Calculations on tellurium on the oxygen site in bixbyite diindium trioxide (No. 206) (spin-polarized, total moment 1 μB at charge state +3 and 0 μB at charge state +2, not the lowest-energy structure but a metastable one at charge state +3) with r²SCAN + one-dimensional multiphonon theory with HSE06 coupling (remark: it has rearranged away from the named sites; one charge is never the lowest (negative U); other routes probably dominate; such values missed their lab check badly, and real capture can be far faster) yield a direct multiphonon capture cross-section at 300 K (electron capture at charge +3) of 6.7e-16 cm².
Calculations on Pt on Si's site with added H near the interface of SiO2 on Si0.75Ge0.25(001) strained to Si (3.4 angstroms inside the Si$_{0.75}$Ge$_{0.25}$ from interface 1) with HISS (remark: one site in one model; not checked against measurements) yield a binding energy (positive if bound) relative to a free H atom (Fermi level at the CBM of Si0.75Ge0.25) of 2.68 eV.
Calculations on Cd-doped wurtzite ZnO with Cd on 8.33% of cation sites ((0001) film, equibiaxial strain -1%, one SQS realization (Zn$_{44}$Cd$_4$O$_{48}$), lowest unconstrained path found for polarization switching in 48 f.u.) with DFT (LDA) (remark: not checked against measurements) yield a switching barrier of 67.4 meV per formula unit.
With DFT-r2SCAN, we obtain for an In atom (bonded to 6 O; 3.62 Å from the defect) at interstitial H (charge -1; as H on metal; nearest metals In at 1.8 Å, In at 2.0 Å, In at 3.0 Å, In at 3.4 Å and Ga at 3.5 Å) in non-crystalline In-Ga oxide of metal composition In:Ga = 2:1 (remark: such values missed their lab check, which had only other elements; a learned potential made the glass; usually not the lowest form at this charge; includes a lasting rearrangement of the glass) a quadrupole coupling C_Q of ¹¹⁵In of -174 MHz and a field-gradient asymmetry η of 0.66.
Calculations on gaseous Co(SiCl3)(acac) (acac: acetylacetonate) with ωB97M-V//ωB97X-D3(BJ) yield a ground-state spin multiplicity of 4.
Calculations on the band of the symmetric N-C stretch of CH2 bonded to C and N (mixed with the C-C stretch of CH3 bonded to C; rock of CH3 bonded to C; the higher in wavenumber of 2 such; one mode per cell) at the reacting site before the step O-SiH2(NEt2)* + H2O → O-SiH2(OH)* + HNEt2 (earlier: SiH2(NEt2)2 binds at O-H and loses NEt2 as HNEt2) on a-InGaZnO$_4$ with 6.9 surface OH sites per nm² (cell area 1.2 nm²) with rev-vdW-DF2 (remark: one small patch, and a learned potential made the glass) yield a mean length of the stretching bonds of 1.478 Å.
Calculations on the reaction Al(CH3)3(g) + H* → Al(CH3)2* + CH4(g) (exchange with a surface group; the two bonds swap partners) at a surface Si atom on H-saturated 3C-SiC(001) (2×1) surface (1.52 nm² surface cell) with r²SCAN+rVV10 yield a zero-point correction to the activation barrier (from the adsorbed state) of -0.04 eV, a zero-point correction to the transition-state energy (relative to the separated reactants) of -0.03 eV, a zero-point correction to the adsorption energy before reaction of 0.00 eV and a zero-point correction to the reaction energy (from the separated reactants to the separated products) of 0.04 eV.
With rev-vdW-DF2//r²SCAN+rVV10, we obtain for the etch step *GaCl2 + HCl(g) → *GaCl2-Cl + H (on 1 N), where Cl is shared with Ga and Ga (HCl splitting its H-Cl bond) on GaN(0001) with three Cl for every four top Ga atoms (1.05 nm² surface cell) (remark: not checked against measurements; a higher saddle may lie on the way; a lower path may exist; the polar slab has an unscreened field; the saddle covers only a later part of the step; the saddle covers only part of the step) a reverse barrier of 0.98 eV.
Calculations on a C atom (in C4H13N2OZr; bonded to 3 H and N; C-N 1.45 Å) of the adsorbed product of the step O-Zr(NMe2)3* + H2O → O-Zr(NMe2)2(OH)* + HNMe2 (earlier: Zr(NMe2)4 binds at O-H and loses NMe2 as HNMe2) on α-cristobalite SiO2(101) with 4.9 single silanols per nm² (coverage 0.61 per nm²) with HSE06 ΔSCF on r²SCAN+rVV10 geometries (remark: not checked against measurements; the product may have lower forms) yield a core-level C 1s binding-energy shift (relative to C bonded to 3 H and N in gaseous Zr(NMe2)4, a mean over 8 such atoms) of 0.73 eV.
Calculations on the reaction Rh(C2H4)2(Cp)* → Rh(C2H4)2* + (Cp)* on Rh(211) precovered with 11.2 H per nm² (1.78 nm² cell) with RPBE//rev-vdW-DF2 (remark: an adsorbate's ring lies on the surface, and has nearly left its metal; an adsorbed state may be short-lived; no saddle, as the path falls straight to the products; the reactant is unbound in this method, so this means little) yield an energy of the proposed path's top above the adsorbed reactant of 0.29 eV.
Calculations on the aqueous cleavage of the Si-O bond of Si(OH)3-OAs(OH)2 (a cluster model of arsenic-doped oxide) by H3PO4 with H3O⁺ (1 M pre-complexed etchant, +3 explicit H2O, associative route, alternative to the lowest route found) with LC-ωPBE-D3(BJ)/SMD//B3LYP-D4 (remark: this method missed its lab check; a structure keeps a stray imaginary mode) yield a Gibbs energy barrier at 25 °C (largest rise from the reactants or any minimum reached first) of 59.7 kJ/mol.
With rev-vdW-DF2//r²SCAN+rVV10, we obtain for the etch step (*N)3Si(NH2) + HF(g) + H2O(g) → (*N)3SiF + H2O(g) + NH3(g) (HF replacing NH2, with H2O as the proton's relay) on β-Si3N4(10-10) with 4.5 NH2 and 4.5 NH per nm² (1.32 nm² cell) (remark: not checked against measurements; a proton is already shared or passed in the adsorbed state) a co-adsorption energy of both molecules before reaction (negative if bound) of -1.74 eV.
With rev-vdW-DF2, we obtain for the reaction Ru(chd)(CO)3* + O* → Ru(chd)(CO)2* + CO2* on Ru(10-15) precovered with 5.9 O per nm² (1.69 nm² cell, chd: 1,3-cyclohexadiene) (remark: this method missed its lab check on clean surfaces' barriers; a ligand is bound by another atom than usual; the layer rearranges into a higher form than its reference, and a lower one may exist; an adsorbed state may be short-lived; the barrier may be far too high, as the path may not begin at the reactant's lowest pose; the search may have missed a lower arrangement of the layer) an activation barrier from the separately adsorbed reactants of 1.52 eV.
Calculations on the gas-phase dissociative electron attachment e⁻ + TaCl4(NHMe) → TaCl3(NHMe) + Cl⁻ with CCSD(T)//ωB97X-D3(BJ) (remark: not checked against measurements) yield a thermochemical threshold energy at 0 K of 0.35 eV.
Calculations on the F⁻-induced scission of the Sc–O bond of Sc(OH)$_2$(H$_2$O)-OSi(OH)$_3$ (a model cluster for Sc silicate) in water (3 extra explicit H2O, [etchant] = 1 M, incoming ligand coordinates to the metal first) with ωB97M-V/C-PCM//B3LYP-D4 (remark: this method missed its lab check; includes the metal's uptake of water; the metal may hold too few waters; forms with a further bridge, which can be much lower, were left out) yield a Gibbs energy of the reactant complex relative to the separated reactants (25 °C) of -62.0 kJ/mol, a Gibbs energy of the first transition state relative to the separated reactants (Sc-F forms, 25 °C) of -30.9 kJ/mol, a Gibbs energy of the first intermediate relative to the separated reactants (with the bond whole and a new group other than water on the metal, 25 °C) of -87.0 kJ/mol, a Gibbs energy of the second transition state relative to the separated reactants (2 H transfers, 25 °C) of -56.8 kJ/mol, a Gibbs energy of the second intermediate relative to the separated reactants (with the bond whole and a new group other than water on the metal, 25 °C) of -62.9 kJ/mol and a Gibbs energy of the third transition state relative to the separated reactants (Sc-O breaks, 25 °C) of -41.4 kJ/mol.
With DD-PBE0 on r²SCAN geometries, we obtain for an extra Mo atom in amorphous SiO2 of ordinary density, built by bond switching (Fermi level at mid-gap) (remark: not checked against measurements; the glass is a bond-switching model) a most stable charge state of 1 e.
With transition-state theory on HSE06-D3(BJ)//r²SCAN+rVV10 with a ωB97M-V cluster correction, we obtain for the reaction GaCH3(g) + H* → GaH(CH3)* (insertion in a surface bond) at a surface Ge atom next to Ge on H-covered Si(001)-2×1 (2.36 nm² cell) (remark: not checked against measurements) a log10 of the rate of crossing the barrier in s⁻¹ (from the gas at 1 Torr, per free site, 400 °C) of -3.2, a log10 of the rate of crossing the barrier in s⁻¹ (from the gas at 1 Torr, per free site, 600 °C) of -1.8, a log10 of the rate of crossing the barrier in s⁻¹ (from the gas at 1 Torr, per free site, 800 °C) of -0.9, a log10 of the rate of crossing the barrier in s⁻¹ (from the gas at 1 Torr, per free site, 1000 °C) of -0.3, a log10 of the rate constant of crossing the barrier in s⁻¹ (from the adsorbed state, 400 °C) of 3.3 and a log10 of the rate constant of crossing the barrier in s⁻¹ (from the adsorbed state, 600 °C) of 5.3.
With a mean-field microkinetic model on RPBE//rev-vdW-DF2 (worse than guessing on published processes), we obtain for thermal atomic layer deposition of Mo$_2$N from MoF$_5$ followed by (CH$_3$)$_3$CNH$_2$ on the Mo/N-terminated (001) surface of β-Mo$_2$N (doses: 10 Pa for 2 s then 100 Pa for 10 s, with 5 s purges) (remark: this model missed its lab check; the model lacks some of a nitride's states, so a lack of growth may be false; growth from the precursor alone may be false; no growth of Mo2N, with solid MoF3 favoured; that may be false, as this functional puts deposition too far uphill) a net Mo growth per cycle (300 °C) of 0.00 atoms/nm², a net N growth per cycle (300 °C) of 0.00 atoms/nm², a net Mo growth per cycle (400 °C) of 0.00 atoms/nm² and a net N growth per cycle (400 °C) of 0.00 atoms/nm².
With r²SCAN+rVV10//rev-vdW-DF2, we obtain for CoCl$_2$_ads + H_ads → CoCl_ads + HCl_ads on mixed Al/Co-terminated CoAl(110) pre-covered with 6.6 H per nm² (surface cell area 0.91 nm²) (remark: this method puts whole depositions too far uphill; the energy of spin polarization is rev-vdW-DF2's; the slab's lower magnetic state isn't used) a reaction energy (each species adsorbed separately) of 1.37 eV.
Calculations on an Ag(001) top electrode / P4mm BaTiO$_3$(001) / SrO-terminated SrRuO$_3$(001) bottom electrode stack under short-circuit conditions (17 cation planes thick, ending in TiO2, cubic perovskite SrRuO3 and fcc Ag strained to fit the film, abrupt single-domain model, polarized away from the top interface, reached by spontaneous reversal from the opposite polarity, at the interface that the polarization points away from) with r²SCAN+rVV10 (remark: not checked against measurements) yield a distance from the film's outermost cations to the electrode's first plane of 2.51 Å, a buckling of the electrode's first plane of 0.00 Å, a Bader charge of the nearer half of the electrode of 1.29 e/nm², a mean Bader charge of the film's outermost O of -1.23 e and a greatest height of the film's O beyond its outermost cations of 0.17 Å.
With PBEsol (partly with r²SCAN force constants) + T-matrix and Boltzmann transport, we obtain for an interstitial phosphorus atom in cubic boron monoarsenide (No. 216) (charge state +1, free-carrier scattering neglected) (remark: the same calculation in r2SCAN missed its lab check on dopants that give free carriers; from a small supercell, whose images affect the defect strongly) a lattice thermal conductivity at 300 K (1e17 defects/cm³) of 1220 W/(m K), a lattice thermal conductivity at 300 K (1e18 defects/cm³) of 1000 W/(m K), a lattice thermal conductivity at 300 K (1e19 defects/cm³) of 402 W/(m K) and a lattice thermal conductivity at 300 K (1e20 defects/cm³) of 82.4 W/(m K).
With binary-encounter-Bethe (BEB) theory on G0W0 levels//ωB97X-D3(BJ), we obtain for gaseous Re(OH)3 (name: trihydroxorhenium) (remark: not checked against measurements) an electron-impact ionization rate coefficient (Maxwellian electrons, kT = 2 eV) of 8.1e-16 m³/s, an electron-impact ionization rate coefficient (Maxwellian electrons, kT = 3 eV) of 4.5e-15 m³/s, an electron-impact ionization rate coefficient (Maxwellian electrons, kT = 5 eV) of 2.2e-14 m³/s and an electron-impact ionization rate coefficient (Maxwellian electrons, kT = 10 eV) of 9.5e-14 m³/s.
With r²SCAN+rVV10, we obtain for initially bare amorphous Al2O3, after replacing 14.4 O per nm² by S (1.11 nm² cell) (remark: a rebuilt layer, which a real surface needn't reach; from a provisional projection; one patch of a glass that a learned potential made; the slab may be too thin) a mean ICOHP of the intact back bonds to O before the modification (surface Al bonded to 1 S of the added atoms) of -5.58 eV and a mean ICOHP of the intact back bonds to O after the modification (surface Al bonded to 1 S of the added atoms) of -5.32 eV.
Calculations on an O atom (of a hydroxyl; neighbours Zn at 2.01 Å (which has 4 O), Zn at 2.10 Å (4 O), In at 2.15 Å (5 O); H at 0.997 Å; 1.0 Å from the defect) at interstitial H (charge +1; as a hydroxyl; nearest metals Zn at 2.4 Å, Zn at 2.4 Å, Zn at 2.5 Å, Zn at 2.6 Å and Zn at 2.7 Å) in non-crystalline In-Zn oxide of metal composition In:Zn = 1:5 with LAK on r²SCAN geometries (remark: such values missed their lab check; a learned potential made the glass; includes a lasting rearrangement of the glass) yield a quadrupole coupling C_Q of ¹⁷O of -4.51 MHz and a field-gradient asymmetry η of 0.25.
Calculations on fluorine on the oxygen site complexed with yttrium on the hafnium site in ordered Hf$_{0.5}$Zr$_{0.5}$O$_2$ (No. 7) (polar orthorhombic phase, Hf and Zr in alternate (001) planes, charge +1, spin 1/2, on the O site with 2 Hf and 1 Zr at a mean 2.11 Å, about C1 symmetry, nucleus: Y with 1 F at 2.20 Å and 6 O at 2.20 to 2.35 Å, part of the defect, 2.35 Å from the atom with the most spin) with DFT-HSE06 (remark: a lower, rearranged state exists; the isotropic part lacks core polarization) yield an isotropic ⁸⁹Y hyperfine coupling a of 1.30 MHz and an axial ⁸⁹Y hyperfine coupling b (A∥ = a + 2b) of -0.59 MHz.
With PBE0-D3(BJ)/SMD//B3LYP-D4, we obtain for OH⁻-induced splitting of Sn(OH)-OSnOH (SnO model cluster) at its Sn–O bond under aqueous conditions (hydrolysis reaction, 3 additional explicit waters, etchant concentration 1 mol/L) (remark: this method missed its lab check; the change with temperature is unreliable; rough, as its top isn't a saddle; the metal has fewer neighbors than in many solids, so may react far more easily than its film; the metal may hold too few waters; ωB97M-V's barriers on metals are below measured ones; forms with a further bridge, which can be much lower, were left out) a log10 of the Eyring rate per bond in s⁻¹ (80 °C, 1 mol/L of etchant) of 8.5.
Calculations on a surface C atom (bonded to 3 C, and to Si of the adsorbate; 0.2 Å above the adsorbate-free surface's top heavy atom) beside reacted SiMe3Cl (split into C2H6ClSi (on C) and CH3 (on C)) on clean diamond C(100)(2×1), symmetric-dimer reconstruction (at a coverage of 0.99/nm²) with PBEsol ΔSCF on r²SCAN+rVV10 geometries (remark: its lab check passed, but had no case like this; other products may be lower) yield a core-level C 1s binding energy (from the vacuum level of the adsorbate-free surface, calibrated to one measured line) of 290.36 eV and a core-level C 1s binding-energy shift (relative to the substrate's own line) of -0.70 eV.
Calculations on the etch step (*Ge)(*GeH)GeCl2 + Cl2(g) → (*GeH)GeCl3 + *GeCl (Cl2 breaking the Ge-Ge back bond; once the site has reacted with 1 HCl) on H-terminated Ge(110) with one H per top-layer Ge atom (1.36 nm² surface cell) with rev-vdW-DF2//r²SCAN+rVV10 (remark: not checked against measurements) yield a reaction energy (from the separated reactants to the product) of -3.28 eV.
With RPBE, we obtain for N migration in bulk Ir (remark: the same calculation in r2SCAN missed its lab check) an activation energy including any defect formation of 2.01 eV.
Calculations on an In atom (bonded to 6 O; 3.71 Å from the defect) at an O vacancy (charge +2; the missing O was bonded to 3 In and 1 Ga; nearest metals In at 2.2 Å, Ga at 2.2 Å, In at 2.3 Å, In at 2.5 Å and In at 3.3 Å) in amorphous In-Ga oxide (In:Ga = 3:1) with DFT-r2SCAN (remark: not checked against measurements; a learned potential made the glass; the structure isn't a minimum in HSE06; without the cell's charged background, about 0.2 eV higher per unit of positive charge; with the core hole its sign may differ) yield an initial-state In 1s binding-energy shift (relative to its element's mean in the defect-free film) of 0.37 eV and an initial-state In 1s binding-energy shift (relative to the same atom without the defect) of 0.34 eV.
Calculations on a Ga atom (bonded to 4 O; 2.82 Å from the defect) at interstitial H (charge -1; as H on metal; nearest metals Ga at 1.5 Å, Ga at 2.7 Å, Ga at 2.8 Å, Ga at 3.2 Å and Zn at 3.4 Å) in non-crystalline Ga-Zn oxide of metal composition Ga:Zn = 5:1 with HSE06 on r²SCAN geometries (remark: such values missed their lab check; a learned potential made the glass; usually not the lowest form at this charge) yield a quadrupole coupling C_Q of ⁷¹Ga of -8.2 MHz.
With LAK on r²SCAN geometries, we obtain for an In atom (bonded to 6 O at 2.07 to 2.51 Å) in amorphous In-Ga-Zn oxide (In:Ga:Zn = 3:2:1) (defect-free, quenched sample 4) (remark: such values missed their lab check, which had only other elements; a learned potential made the glass) a quadrupole coupling C_Q of ¹¹⁵In of -322 MHz.